Calculated properties

compound & space group & case & functional & magnetization M [μB per atom] \\
\hline
PbNiK2O4 & P2/m, monoclinic & ↑↓↑↓ spin stacking of (001) planes & HSE & 0.00 \\
Cu3Co & Cmmm, orthorhombic & constrained to the CoPt3 lattice & LDA & 0.39 \\
Co3Ru7Mo2 & Pm, monoclinic & shear strain of +6.75% between the [100] and [010] directions & HSE & 0.37 \\
ZnFeHf2 & P4/mmm, tetragonal & - & GGA-PBEsol & 0.10 \\
AgNiIr2Co2 & Amm2, orthorhombic & - & BEEF-vdW & 0.77 \\
Pt2Fe3 & P-3m1, trigonal & constrained to the Fe3Ni2 lattice & LDA & 1.71 \\
Mo2Co5Rh & Amm2 & - & HSE & 0.81 \\
Y2FeO4 & I4/mmm & at 6 GPa & GGA-PBEsol & 0.36 \\